Simulation summary

At the r2SCAN+SOC level, a Hf2WSi2(100) slab (P4/mbm) (film 6.6 angstroms in thickness) shows a density of states within about 0.2 eV of the Fermi level of 0.823 states/eV per atom.
According to AM05, a Cs2RbNbOF5(100) slab (I4mm) (film 13.3 angstroms in thickness) (remark: doubtful: the average over energy may be far from the value at the Fermi level itself, and can even change the other way) has a density of states within about 0.2 eV of the Fermi level of 0.544 states/eV per atom.
According to hybrid DFT (HSE06), a CaZr4Zn5(101) slab (P4/mmm) (film 9.9 angstroms in thickness) has a density of states within about 0.2 eV of the Fermi level of 0.622 states/eV per atom.
According to DFT-PBEsol, a (110) film of MnCo2Al (about 10 Å thick, with Sn for the outermost Al) has a density of states within about 0.2 eV of the Fermi level of 0.853 states/eV per atom, a spin polarisation near the Fermi level of 34.68 % and a largest spin moment on one atom of 2.812 μB.
At the rMS-RPBEl level, the (110) surface of MoPt (Pmma) (5.8 Å film) shows a density of states within about 0.2 eV of the Fermi level of 1.181 states/eV per atom.
According to r2SCAN+D3(BJ), Cu2MoCl6 (R3) has a density of states within about 0.2 eV of the Fermi level of 0.539 states/eV per atom, a spin polarisation near the Fermi level of 99.99 % and a largest spin moment on one atom of 1.796 μB.
At the DFT (r2SCAN) level, Mn2RuSn (F-43m) shows a density of states within about 0.2 eV of the Fermi level of 0.647 states/eV per atom, a mean Fermi velocity of 3.065 10⁵ m/s, a spin polarisation near the Fermi level of -30.51 % and a largest spin moment on one atom of 3.707 μB.
At the DFT-PBEsol level, a CsCl-type VRu(110) slab (film 16.8 angstroms in thickness) shows a density of states within about 0.2 eV of the Fermi level of 1.389 states/eV per atom.
According to DFT (r2SCAN), a V4Ru4Ni5(101) slab (I4/m) (film 10.4 angstroms in thickness) has a density of states within about 0.2 eV of the Fermi level of 0.853 states/eV per atom.
At the DFT-PBEsol level, a MgNi2H3(110) slab (Cmce) (film 4.0 angstroms in thickness) shows a density of states within about 0.2 eV of the Fermi level of 0.308 states/eV per atom.
According to hybrid DFT (HSE06), a Ta3NbC(110) slab (C2/m) (film 6.3 angstroms in thickness) has a density of states within about 0.2 eV of the Fermi level of 0.557 states/eV per atom.
According to hybrid DFT (HSE06), the (11-20) surface of BaAuSn (P-6m2) (12.2 Å film) has a density of states within about 0.2 eV of the Fermi level of 0.419 states/eV per atom.
At the rev-vdW-DF2 level, the (100) surface of Pd4Ge (Cmmm) (8.0 Å film) shows a density of states within about 0.2 eV of the Fermi level of 0.429 states/eV per atom.
At the rMS-RPBEl level, an YNiCuZn(11-20) slab (R3m) (film 4.1 angstroms in thickness) shows a density of states within about 0.2 eV of the Fermi level of 0.518 states/eV per atom.
According to DFT (LDA), a Rh3Pd(100) slab (I4/mmm) (film 7.6 angstroms in thickness) has a density of states within about 0.2 eV of the Fermi level of 1.854 states/eV per atom.
According to hybrid DFT (HSE06), a Ba2As(110) slab (Fm-3m) (film 10.9 angstroms in thickness) has a density of states within about 0.2 eV of the Fermi level of 0.566 states/eV per atom.
According to DFT (r2SCAN), V3W3Ge2 (R32) has a density of states within about 0.2 eV of the Fermi level of 0.384 states/eV per atom.
At the r2SCAN+SOC level, the (001) surface of Nb8Pd (Fmmm) (6.9 Å film) shows a density of states within about 0.2 eV of the Fermi level of 1.258 states/eV per atom.
At the DFT-PBEsol level, a TbAg2Si2(100) slab (I4/mmm) (film 4.1 angstroms in thickness) shows a density of states within about 0.2 eV of the Fermi level of 1.743 states/eV per atom, a spin polarisation near the Fermi level of -79.88 % and a largest spin moment on one atom of 5.783 μB.
According to vdW-DF-C09, a Pt2ZnGa2(100) slab (P4/mbm) (film 13.9 angstroms in thickness) has a density of states within about 0.2 eV of the Fermi level of 0.367 states/eV per atom.
At the TASK level, Ba6IrPt (R-3) shows a density of states within about 0.2 eV of the Fermi level of 0.895 states/eV per atom.
According to r2SCAN+SOC, the (10-10) surface of PdF3 (P321) (10.9 Å film) has a density of states within about 0.2 eV of the Fermi level of 0.475 states/eV per atom.
According to SG4, a V3Mo2Rh(110) slab (P4/mmm) (film 4.3 angstroms in thickness) has a density of states within about 0.2 eV of the Fermi level of 1.388 states/eV per atom.
At the r2SCAN+D3(BJ) level, the (010) surface of Sc2HfPd3Ge3 (Amm2) (17.4 Å film) shows a density of states within about 0.2 eV of the Fermi level of 0.526 states/eV per atom.
At the HLE17 level, a Nb2WCrC2(110) slab (P4mm) (film 11.1 angstroms in thickness) shows a density of states within about 0.2 eV of the Fermi level of 0.694 states/eV per atom.
According to DFT (LDA), an Ir2B3(10-10) slab (P63/mmc) (film 10.7 angstroms in thickness) has a density of states within about 0.2 eV of the Fermi level of 0.258 states/eV per atom.
At the BLYP level, LaCoBN (P4/nmm) shows a density of states within about 0.2 eV of the Fermi level of 0.235 states/eV per atom.
According to WC, a NbSi(001) slab (P213) (film 10.0 angstroms in thickness) has a density of states within about 0.2 eV of the Fermi level of 0.587 states/eV per atom.
According to DFT (r2SCAN), a MgRuIrGe(110) slab (F-43m) (film 8.5 angstroms in thickness) has a density of states within about 0.2 eV of the Fermi level of 0.622 states/eV per atom.
At the hybrid DFT (HSE06) level, a (100) film of SrCuO2 (about 9 Å thick) shows a density of states within about 0.2 eV of the Fermi level of 0.214 states/eV per atom.
According to DFT (r2SCAN), the (11-20) surface of BaSc2S3 (P-3m1) (7.6 Å film) has a density of states within about 0.2 eV of the Fermi level of 0.549 states/eV per atom.
At the DFT (r2SCAN) level, AuCu3-type YbSn3 (remark: doubtful) shows a density of states within about 0.2 eV of the Fermi level of 0.240 states/eV per atom and a mean Fermi velocity of 7.748 10⁵ m/s.